Nb4GaC2 (P6_3/mmc)
functional: r²SCAN
average volume per atom: 14.3 Å3/atom

Lu2MgTe4 (Fd-3m)
functional: r²SCAN
formation energy from the elements: -1.42 eV per atom

Hf3CuGa3 (C2/m)
functional: r²SCAN+rVV10
average volume per atom: 17.2 Å3/atom

LaMoGe3 (P6_3/mmc)
functional: r²SCAN
average volume per atom: 19.9 Å3/atom

CsVOF3 (Pbam)
functional: r²SCAN+rVV10
formation energy from the elements: -3.13 eV per atom

(001)-oriented CaZrPd2 surface (P4/mmm)
functional: r²SCAN
work function φ: 2.10 eV

La36TaW5O72 (P-1)
functional: r²SCAN
mass density: 6.59 g/cc
energy relative to competing phases: 8 meV atom⁻¹
E_coh per atom: 6.96 eV per atom
total density of states (TDOS) at EF: 0.22 per eV per atom

K2Zr(BO3)2 (R-3m)
functional: r²SCAN
magnetization M: 0.00 μB per atom